DFT results

Within r2SCAN, rutile IrO₂ is found to have a rms displacement at 298 K (Ir, c) of 0.038 Å, a rms displacement at 298 K (Ir, perpendicular to c) of 0.044 Å, a rms displacement at 298 K (O, c) of 0.054 Å and a rms displacement at 298 K (O, perpendicular to c) of 0.067 Å.
Within r²SCAN+rVV10, Ga4SnSb2Se (space group I-42m) is found to have a rms displacement at 298 K (Se, c) of 0.097 Å and a rms displacement at 298 K (Se, perpendicular to c) of 0.100 Å.
Within r²SCAN+U, monoclinic Mn1 Ni2 O8 Pt1 (space group P2/m) is found to have a rms displacement at 298 K (Pt, a) of 0.058 Å, a rms displacement at 298 K (Pt, b) of 0.047 Å, a rms displacement at 298 K (Pt, c) of 0.058 Å, a rms displacement at 298 K (O, a) of 0.085 Å, a rms displacement at 298 K (O, b) of 0.065 Å and a rms displacement at 298 K (O, c) of 0.082 Å.
orthorhombic Cs1 O4 P1 Pb1 (space group Pnma) was studied in r2SCAN, where its rms displacement at 298 K (Cs, a) equals 0.151 Å, its rms displacement at 298 K (Cs, b) equals 0.132 Å, its rms displacement at 298 K (Cs, c) equals 0.151 Å, its rms displacement at 298 K (Pb, a) equals 0.114 Å, its rms displacement at 298 K (Pb, b) equals 0.141 Å and its rms displacement at 298 K (Pb, c) equals 0.136 Å.
Within r²SCAN+rVV10, AgIn3P2Se2 (space group P-4m2) is found to have a rms displacement at 298 K (Ag, c) of 0.211 Å, a rms displacement at 298 K (Ag, perpendicular to c) of 0.222 Å, a rms displacement at 298 K (In, c) of 0.116 Å, a rms displacement at 298 K (In, perpendicular to c) of 0.110 Å, a rms displacement at 298 K (P, c) of 0.108 Å and a rms displacement at 298 K (P, perpendicular to c) of 0.101 Å.
Within r²SCAN+U, monoclinic O19 Sr8 V6 (space group C2) is found to have a rms displacement at 298 K (O, a) of 0.087 Å, a rms displacement at 298 K (O, b) of 0.093 Å and a rms displacement at 298 K (O, c) of 0.087 Å.
Within r²SCAN+rVV10, K2AgP (space group Cmcm) is found to have a rms displacement at 298 K (K, a) of 0.157 Å, a rms displacement at 298 K (K, b) of 0.153 Å, a rms displacement at 298 K (K, c) of 0.159 Å, a rms displacement at 298 K (Ag, a) of 0.151 Å, a rms displacement at 298 K (Ag, b) of 0.119 Å and a rms displacement at 298 K (Ag, c) of 0.116 Å.
Within r²SCAN+rVV10, monoclinic P4 Si2 Sr3 (space group C2/c) is found to have a rms displacement at 298 K (P, a) of 0.093 Å, a rms displacement at 298 K (P, b) of 0.085 Å and a rms displacement at 298 K (P, c) of 0.088 Å.
trigonal As1 Ni1 O6 Sb1 (space group P3̄1c) was studied in r²SCAN+U, where its rms displacement at 298 K (Ni, c) equals 0.072 Å, its rms displacement at 298 K (Ni, perpendicular to c) equals 0.069 Å, its rms displacement at 298 K (Sb, c) equals 0.067 Å, its rms displacement at 298 K (Sb, perpendicular to c) equals 0.050 Å, its rms displacement at 298 K (As, c) equals 0.061 Å and its rms displacement at 298 K (As, perpendicular to c) equals 0.052 Å.
Within r2SCAN, orthorhombic B2 C2 Mg1 (space group Cmce) is found to have a rms displacement at 298 K (C, a) of 0.052 Å, a rms displacement at 298 K (C, b) of 0.052 Å and a rms displacement at 298 K (C, c) of 0.084 Å.
Within r²SCAN+rVV10, C6H4HgN4S2 (space group C2/c) is found to have a rms displacement at 298 K (Hg, a) of 0.166 Å, a rms displacement at 298 K (Hg, b) of 0.146 Å, a rms displacement at 298 K (Hg, c) of 0.141 Å, a rms displacement at 298 K (C, a) of 0.180 Å, a rms displacement at 298 K (C, b) of 0.158 Å and a rms displacement at 298 K (C, c) of 0.163 Å.
Ni3P (space group I-4) was studied in r2SCAN, where its rms displacement at 298 K (Ni, c) equals 0.076 Å, its rms displacement at 298 K (Ni, perpendicular to c) equals 0.078 Å, its rms displacement at 298 K (P, c) equals 0.069 Å and its rms displacement at 298 K (P, perpendicular to c) equals 0.069 Å.
Within r²SCAN+U, Mg3Ni3MnO8 (space group R-3m) is found to have a rms displacement at 298 K (Mg, c) of 0.074 Å, a rms displacement at 298 K (Mg, perpendicular to c) of 0.064 Å, a rms displacement at 298 K (Ni, c) of 0.057 Å, a rms displacement at 298 K (Ni, perpendicular to c) of 0.063 Å, a rms displacement at 298 K (Mn, c) of 0.051 Å and a rms displacement at 298 K (Mn, perpendicular to c) of 0.051 Å.
monoclinic Co3 O14 P4 Sr1 (space group P2₁/c) was studied in r²SCAN+U, where its rms displacement at 298 K (P, a) equals 0.067 Å, its rms displacement at 298 K (P, b) equals 0.071 Å, its rms displacement at 298 K (P, c) equals 0.064 Å, its rms displacement at 298 K (O, a) equals 0.088 Å, its rms displacement at 298 K (O, b) equals 0.089 Å and its rms displacement at 298 K (O, c) equals 0.087 Å.
Li3VO4 (space group Pmn21) was studied in r2SCAN, where its rms displacement at 298 K (Li, a) equals 0.107 Å, its rms displacement at 298 K (Li, b) equals 0.108 Å, its rms displacement at 298 K (Li, c) equals 0.120 Å, its rms displacement at 298 K (V, a) equals 0.073 Å, its rms displacement at 298 K (V, b) equals 0.074 Å and its rms displacement at 298 K (V, c) equals 0.084 Å.
Within r2SCAN, monoclinic Cl9 Na2 O2 Pr4 (space group P2₁/m) is found to have a rms displacement at 298 K (O, a) of 0.102 Å, a rms displacement at 298 K (O, b) of 0.091 Å, a rms displacement at 298 K (O, c) of 0.101 Å, a rms displacement at 298 K (Cl, a) of 0.148 Å, a rms displacement at 298 K (Cl, b) of 0.146 Å and a rms displacement at 298 K (Cl, c) of 0.134 Å.